L12 Ir3Sc, (100) facet, terminated by half a layer of Ir, with ScIr beneath by DFT-r2SCAN → work function 4.67 eV
Pt4Ni (I4/m), (101) facet, Ni-terminated, with Pt beneath by DFT-r2SCAN → work function 4.86 eV
Cu3AsO4 (P-43m), (111) surface, ending in half a plane of O over 3 O by DFT-r2SCAN → work function 4.84 eV
pyrite-type SiP2, (111) facet, terminated by half a layer of P, with 3 P beneath by DFT-r2SCAN → work function 5.55 eV